DFT results

We ran RPBE on Zn substituting for Al at the Σ3 (112)[1-10] symmetric tilt grain boundary in CsCl-type RuAl (1.15 solute atoms per nm²) (remark: not checked against measurements) and found that its ΔE_seg, most stable site, referenced to the like site in bulk RuAl (negative for binding) is -0.28 eV.